First-principles data

r²SCAN predicts that BiGeTe3 in P-31m has a density of 6.15 g cm⁻³, a ΔE vs. competing phases of -37 meV atom⁻¹ and an E_coh per atom of 2.80 eV atom⁻¹.
r²SCAN+rVV10 gives Zr2Te3 in C2/m a density of 6.67 g cm⁻³, a ΔE vs. competing phases of 45 meV atom⁻¹, an E_coh per atom of 4.93 eV atom⁻¹ and a Fermi-level density of states of 0.54 per eV per atom.
r²SCAN gives TaHf5C6 in C2/m a density of 12.98 g cm⁻³, a ΔE vs. competing phases of -6 meV atom⁻¹, an E_coh per atom of 8.17 eV atom⁻¹ and a Fermi-level density of states of 0.15 per eV per atom.
r²SCAN gives V7In8FeO32 in Fmm2 a density of 4.72 g cm⁻³, a ΔE vs. competing phases of 27 meV atom⁻¹ and an E_coh per atom of 5.23 eV atom⁻¹.